First-principles data

formula  case  method  remark  log10 of the uptake rate on Mo(110) over that on SiOCH (150 °C)  log10 of the uptake rate on Mo(110) over that on SiOCH (250 °C)  log10 of the uptake rate on Mo(110) over that on SiOCH (350 °C)
bare Mo(110) versus methylated amorphous SiO2 (a model of SiOCH), with 2.8 Si-CH3 and 1.4 OH per nm²  initial uptake of bis(ethylcyclopentadienyl)ruthenium after the inhibitor (dimethylamino)trimethylsilane (100 Pa; a full layer wherever it stays), precursor at 10 Pa  transition-state theory on optB88-vdW//r2SCAN+rVV10 (no better than guessing on published processes)  r2SCAN+rVV10 missed its lab check on sticking probabilities; first steps on ideal surfaces, not a film's selectivity; one patch of a glass that a learned potential made; the slab may have a lower form; this approach missed its lab check on selectivity; uptake on Mo(110) may be too high  14.5  10.6  8.1